We ran DFT (r2SCAN) on orthorhombic IrPSe in Pca2$_1$ and found that its highest longitudinal-optic (LO) polar mode frequency is 461 cm⁻¹.
We ran r2SCAN+U and HSE06 on orthorhombic Zn$_3$MnO$_4$ in Pmn2$_1$ and found that its highest longitudinal-optic (LO) polar mode frequency is 584 cm⁻¹.
When orthorhombic Cu$_2$CoO$_3$ in Pmmn is calculated with r2SCAN+U and HSE06, the highest longitudinal-optic (LO) polar mode frequency is 634 cm⁻¹.
When CoFeO(PO4) in Pnma is calculated with r2SCAN+U and HSE06, the highest longitudinal-optic (LO) polar mode frequency is 1188 cm⁻¹.
When orthorhombic Y$_2$W$_3$O$_{12}$ is calculated with DFT (r2SCAN), the highest longitudinal-optic (LO) polar mode frequency is 1008 cm⁻¹.
When monoclinic C$_4$H$_6$CoO$_6$ in P2$_1$/c is calculated with r2SCAN+U+rVV10 and HSE06, the highest longitudinal-optic (LO) polar mode frequency is 3260 cm⁻¹.
We ran DFT (r2SCAN) on monoclinic BaMoO$_3$(SeO$_3$) in P2$_1$/c and found that its highest longitudinal-optic (LO) polar mode frequency is 919 cm⁻¹.
When tetragonal BaC$_4$O$_4$ in I4/mcm is calculated with DFT (r2SCAN), the highest longitudinal-optic (LO) polar mode frequency is 1660 cm⁻¹.
When monoclinic KH$_4$C$_2$PO$_6$ in P2$_1$ is calculated with DFT (r2SCAN), the highest longitudinal-optic (LO) polar mode frequency is 3113 cm⁻¹.
We ran DFT (r2SCAN) on β-CdUO$_4$ and found that its highest longitudinal-optic (LO) polar mode frequency is 795 cm⁻¹.
When orthorhombic Mg$_6$NiFeO$_8$ in Pmmm is calculated with r2SCAN+U and HSE06, the highest longitudinal-optic (LO) polar mode frequency is 693 cm⁻¹.
When orthorhombic CsNdCdTe$_3$ in Cmcm is calculated with r2SCAN and r2SCAN+rVV10, the highest longitudinal-optic (LO) polar mode frequency is 168 cm⁻¹.
We ran r2SCAN and r2SCAN+rVV10 on rhombohedral AgCSO$_3$F$_3$ in R$\bar{3}$ and found that its highest longitudinal-optic (LO) polar mode frequency is 1267 cm⁻¹.
We ran DFT (r2SCAN) on trigonal KAlMo$_2$O$_8$ in P$\bar{3}$m1 and found that its highest longitudinal-optic (LO) polar mode frequency is 1011 cm⁻¹.
We ran DFT (r2SCAN) on cubic Na$_4$Al$_3$Si$_3$O$_{12}$Cl in P$\bar{4}$3n and found that its highest longitudinal-optic (LO) polar mode frequency is 1071 cm⁻¹.
We ran DFT (r2SCAN) on monoclinic Na$_2$C$_2$O$_4$N$_8$·3H$_2$O in C2 and found that its highest longitudinal-optic (LO) polar mode frequency is 3712 cm⁻¹.
We ran DFT (r2SCAN) on monoclinic Ba$_2$V$_2$Te$_2$O$_{11}$ in P2$_1$/m and found that its highest longitudinal-optic (LO) polar mode frequency is 993 cm⁻¹.
We ran r2SCAN and r2SCAN+rVV10 on SrGeS3 in C2/m and found that its highest longitudinal-optic (LO) polar mode frequency is 483 cm⁻¹.
When tetragonal ordered CuGa$_{0.5}$Al$_{0.5}$Te$_2$ in I$\bar{4}$2m is calculated with r2SCAN and r2SCAN+rVV10, the highest longitudinal-optic (LO) polar mode frequency is 333 cm⁻¹.
When CoSi(BO3)2 in R-3 is calculated with r2SCAN+U and HSE06, the highest longitudinal-optic (LO) polar mode frequency is 1446 cm⁻¹.
We ran DFT (r2SCAN) on hexagonal LiZnSb and found that its highest longitudinal-optic (LO) polar mode frequency is 266 cm⁻¹.
We ran r2SCAN and r2SCAN+rVV10 on orthorhombic Ba$_2$SrBi$_2$ in Cmc2$_1$ and found that its highest longitudinal-optic (LO) polar mode frequency is 148 cm⁻¹.
We ran r2SCAN+U and HSE06 on monoclinic NaMoP$_2$O$_7$ in P2$_1$/c and found that its highest longitudinal-optic (LO) polar mode frequency is 1272 cm⁻¹.
When Ga2Te2Se in Cc is calculated with r2SCAN and r2SCAN+rVV10, the highest longitudinal-optic (LO) polar mode frequency is 258 cm⁻¹.